Computed values

Si(100)-(2×1):Cl with Cl–Si–Si–Cl dimers, C atom (in C4H10Al; bonded to 3 H and C; one of 2 alike) of reacted AlEt3 (split into C4H10AlCl (with Cl from the slab, with no bond to the surface) and C2H5 (on Si)), 0.85 nm⁻² coverage
functional: r2SCAN+rVV10
remark: other products may be lower
interatomic distance between bonded C and H atoms: 1.09 Å
carbon–carbon bond length: 1.53 Å
height relative to the topmost heavy atom of the surface before adsorption: 3.3 Å

low-cristobalite SiO$_{2}$ (101) facet carrying trimethylsilyloxy groups at 2.4/nm² and OH at 2.4/nm², surface C atom (bonded to 3 H and Si; level with the surface's top heavy atom; one of 4 alike)
functional: r2SCAN+rVV10
remark: one of several forms of this termination
interatomic distance between bonded C and H atoms: 1.09 Å
interatomic distance between bonded C and Si atoms: 1.86 Å

hydroxylated monoclinic HfO2(-111), with 2.3 terminal OH and 2.3 bridging OH per nm², C atom (in C8H21HfN2O; bonded to 3 H and C; one of 4 alike) of the adsorbed product of the step O-Hf(NEt2)3* + H2O → O-Hf(NEt2)2(OH)* + HNEt2 (earlier: Hf(NEt2)4 binds at O-H and loses NEt2 as HNEt2), coverage 0.76 per nm²
functional: r2SCAN+rVV10
remark: the product may have lower forms
interatomic distance between bonded C and H atoms: 1.09 Å
carbon–carbon bond length: 1.52 Å
height relative to the topmost heavy atom of the surface before adsorption: 1.9 Å

Ru(0001)-(2×2) with 0.25 ML of O in hcp sites, C atom (bonded to H, 2 C and Pt; one of 2 alike) of intact adsorbed Pt(MeCp)Me3, 0.99 nm⁻² coverage
functional: r2SCAN+rVV10
remark: partly dissociated, with a bond stretched by over 18%
interatomic distance between bonded C and H atoms: 1.08 Å
C-C bond length (min): 1.40 Å
largest bond length d(C–C): 1.45 Å
interatomic distance between bonded C and Pt atoms: 2.34 Å
height relative to the topmost heavy atom of the surface before adsorption: 2.9 Å

pristine α-Al$_{2}$O$_{3}$(0001), C atom (bonded to H, O and 2 C) of intact adsorbed AlMe2(OiPr), 0.73 nm⁻² coverage
functional: r2SCAN+rVV10
remark: at best metastable, as a reacted form is lower
interatomic distance between bonded C and H atoms: 1.10 Å
interatomic distance between bonded C and O atoms: 1.44 Å
carbon–carbon bond length: 1.52 Å
height relative to the topmost heavy atom of the surface before adsorption: 3.1 Å